RuGe0.375Si0.625 (P2_13, cubic), statistically disordered mixed crystal
functional: r²SCAN
mixing enthalpy ΔH_mix: 11.5 meV/atom
solid-solution interaction parameter W: 0.098 eV per shared site
mass per unit volume: 8.97 g/cm³
volume in excess of the Vegard's law prediction: 0.1 %

Sc2Te2.688S0.312 (Fddd), random alloy
functional: r2SCAN+rVV10
mixing enthalpy ΔH_mix: 17.3 meV/atom
solid-solution interaction parameter W: 0.308 eV per shared site
mass per unit volume: 5.11 g/cm³
volume in excess of the Vegard's law prediction: 0.2 %

Zn0.378Pb0.622Se (Fm-3m, cubic), statistically disordered mixed crystal
functional: r2SCAN+rVV10
remark: The cell didn't keep the structure that is given, since its atoms moved up to 1.2 Å from their sites, so its values are those of a distorted form
mixing enthalpy ΔH_mix: 19.8 meV/atom
solid-solution interaction parameter W: 0.168 eV per shared site
mass per unit volume: 7.26 g/cm³
volume in excess of the Vegard's law prediction: 8.1 %

Tb1.5Bi0.5S3 (Pnma, orthorhombic), statistically disordered mixed crystal
functional: r2SCAN+rVV10
mixing enthalpy ΔH_mix: 18.2 meV/atom
solid-solution interaction parameter W: 0.243 eV per shared site
mass per unit volume: 6.57 g/cm³
volume in excess of the Vegard's law prediction: -0.8 %

Lu0.35Bi0.65VO4 (I41/a), random alloy
functional: r²SCAN
mixing enthalpy ΔH_mix: 5.2 meV/atom
solid-solution interaction parameter W: 0.138 eV per shared site
mass per unit volume: 7.07 g/cm³
volume in excess of the Vegard's law prediction: 0.0 %

Ti2InN0.25C0.75 (P63/mmc), random alloy
functional: r²SCAN
mixing enthalpy ΔH_mix: -13.1 meV/atom
solid-solution interaction parameter W: -0.281 eV per shared site
mass per unit volume: 6.25 g/cm³
volume in excess of the Vegard's law prediction: 0.0 %

Y0.375Sc0.625VO4 (I4_1/amd, tetragonal), statistically disordered mixed crystal
functional: r²SCAN
mixing enthalpy ΔH_mix: 9.2 meV/atom
solid-solution interaction parameter W: 0.235 eV per shared site
mass per unit volume: 3.96 g/cm³
volume in excess of the Vegard's law prediction: 0.1 %

As1.533Bi0.467Te3 (R-3m, rhombohedral), statistically disordered mixed crystal
functional: r2SCAN+rVV10
mixing enthalpy ΔH_mix: 10.4 meV/atom
solid-solution interaction parameter W: 0.145 eV per shared site
mass per unit volume: 6.46 g/cm³
volume in excess of the Vegard's law prediction: 2.5 %

ScAg3Au (I4/m, tetragonal), statistically disordered mixed crystal
functional: r²SCAN
mixing enthalpy ΔH_mix: -32.4 meV/atom
solid-solution interaction parameter W: -0.216 eV per shared site
mass per unit volume: 10.6 g/cm³
volume in excess of the Vegard's law prediction: -0.1 %

Sr0.745Pb0.255S (Fm-3m, cubic), statistically disordered mixed crystal
functional: r2SCAN+rVV10
mixing enthalpy ΔH_mix: 1.7 meV/atom
solid-solution interaction parameter W: 0.018 eV per shared site
mass per unit volume: 4.61 g/cm³
volume in excess of the Vegard's law prediction: 0.2 %

Zn0.875Cu0.125O (P63mc), random alloy
functional: r²SCAN
mixing enthalpy ΔH_mix: 20.3 meV/atom
solid-solution interaction parameter W: 0.371 eV per shared site
net magnetic spin moment μ_spin: 0.06 μB per atom
mass per unit volume: 5.73 g/cm³
volume in excess of the Vegard's law prediction: 0.3 %

Co0.25Al1.75O3 (R-3c, rhombohedral), statistically disordered mixed crystal
functional: r²SCAN
mixing enthalpy ΔH_mix: 10.7 meV/atom
solid-solution interaction parameter W: 0.244 eV per shared site
mass per unit volume: 4.30 g/cm³
volume in excess of the Vegard's law prediction: 0.2 %